BeGaB3O7 [P21/m], (111) surface by r2SCAN -> surface energy 1.12 J/m2
Ti₆N₅(131) surface [C2/m] by r2SCAN -> surface energy 1.64 J/m2
Ac₃GeS₂(110) surface [I4/mmm] by r2SCAN -> surface energy 0.58 J/m2
Hf3Au4Sn4 [Cm], (010) surface by r2SCAN -> surface energy 1.38 J/m2
Fe₆Al₂C(211) surface [Fm-3m] by r2SCAN -> surface energy 2.17 J/m2
La₂Pd₆B(21-31) surface [R-3m] by r2SCAN -> surface energy 1.21 J/m2
Lu2Sn2O7 [Fd-3m], (111) surface by r2SCAN+U -> surface energy 1.30 J/m2
Mg₂RuCl₆(001) surface [C2/m] by r2SCAN+rVV10 -> surface energy 0.11 J/m2
Lu₂O₂S(10-10) surface [P6₃/mmc] by r2SCAN (remark: may be polar) -> surface energy 2.06 J/m2
Sr4Sn2MoO10 [P21/c], (100) surface by r2SCAN -> surface energy 0.76 J/m2
Sc₂Nb₂N₅H(10-1) surface [C2] by r2SCAN -> surface energy 1.42 J/m2
VFeOsAl(110) surface [F-43m], non-spin-polarized by r2SCAN -> surface energy 3.16 J/m2
Ga₂Al₇(100) surface [Immm] by r2SCAN -> surface energy 0.87 J/m2
Zn5In4Ga4S17 [I-4], (211) surface by r2SCAN+rVV10 (remark: may be polar) -> surface energy 0.73 J/m2
Zr2N [I41/amd], (001) surface by r2SCAN -> surface energy 1.83 J/m2
Cd₁₅Zn₁₆AlPTe₃₁(100) surface [Cm] by r2SCAN -> surface energy 0.29 J/m2
ScCuSb [R3m], (01-15) surface by r2SCAN -> surface energy 1.24 J/m2
LiVO₂(OH)₂(100) surface [C2] by r2SCAN+rVV10 -> surface energy 0.33 J/m2
CsZn₄Ga₃Al₂Te₃Se₉(110) surface [P1] by r2SCAN+rVV10 (remark: may be polar) -> surface energy 0.57 J/m2
W₆OBr₃Cl₇(01-18) surface [R32] by r2SCAN+rVV10 -> surface energy 1.39 J/m2
Ti₂Ru₄AlSi(312) surface [P4/mmm] by r2SCAN -> surface energy 2.89 J/m2
Ca₁₅Mg₆Sb₄As₂S₁₂(13-5) surface [C2/m] by r2SCAN+rVV10 (remark: may be polar) -> surface energy 0.65 J/m2
YSc₂(11-20) surface [P6/mmm] by r2SCAN -> surface energy 1.21 J/m2
TiTaAl₂(111) surface [P4/mmm] by r2SCAN -> surface energy 1.98 J/m2